Simulation summary

| Compound | Space group | Case | Method | Remark | Result |
|---|---|---|---|---|---|
| Y3Fe2Hg | #123 | - | PET-OMat-S (machine-learned potential) | not the ground state | frequency of the lowest Γ-point optical mode (negative values denote imaginary frequencies) 46.38 cm-1 |
| ZrTi3Co4Si4 | I4mm | - | DFT-r2SCAN | - | ΔH_f -0.72 eV per atom |
| LaHf2Ni | #123 | - | r2SCAN+rVV10 | - | volume 21.0 Å^3/atom |
| iron digermanide | #140 | +1.6% (110) biaxial strain | SevenNet-0 (machine-learned potential) | without LO-TO splitting | highest-frequency Γ mode without LO–TO splitting 171 cm-1 |